Calculated properties

Formula & Symmetry & Functional & CBM effective mass [m_0] \\
\hline
magnesium carbide (MgC$_{2}$) & P4$_{2}$/mnm & HSE & 0.41 \\